PBE+rVV10L gives 4H-elemental silver [#194] (at 7.5 GPa) an average DOS within approximately ±0.2 eV of the Fermi level of 0.270 states/eV per atom and a mean magnitude of the group velocity on the Fermi surface of 13.62 10⁵ m/s. PBEsol predicts that calcite calcium carbonate has a formation energy from the elements of -2.36 eV atom⁻¹. In experiments on it, the formation enthalpy is -1207 kJ/mol (marble (calcite), 298 K). PET-OMAD-S (machine-learned potential) predicts that the vanadium aluminum boride VAlB [#63] has an incompressibility of 181 GPa. r²SCAN predicts that calcite-type scandium borate [#167] (at 3 GPa) (remark: doubtful) has a hole effective mass mh* harmonically averaged over directions of 1.725 m₀. PBEsol predicts that VZrC2 [P-6m2] has a density ρ of 5.422 g/cc, a mean distance to the closest neighbouring atom of 2.120 Å, a lattice parameter along the a axis of 3.672 Å, a c of 4.360 Å and a mean distance d_avg of the 5 nearest atoms from the Zr site of 2.144 Å. PBEsol predicts that frankdicksonite (barium fluoride) has a density ρ of 4.972 g/cc, a mean distance to the closest neighbouring atom of 2.669 Å, a lattice parameter along the a axis of 6.164 Å and a mean distance d_avg of the 8 nearest atoms from the Ba site of 2.669 Å. As measured, BaF2 (Fm-3m) has a density of 4.886 g/cm³ (fluorite, 298 K, X-ray density) and a = 6.19 Å. optB86b-vdW predicts that AuCu3-type LuPt3 has an average DOS within approximately ±0.2 eV of the Fermi level of 0.736 states/eV per atom. PBEsol predicts that NaNCO [R3m] has a lattice parameter along the a axis of 3.620 Å, a c of 15.09 Å, a density ρ of 1.891 g/cc and a mean distance to the closest neighbouring atom of 1.511 Å. In experiments on it, a = 3.576, c = 15.1 Å and the density is 1.937 g/cm³ (F5_1 type).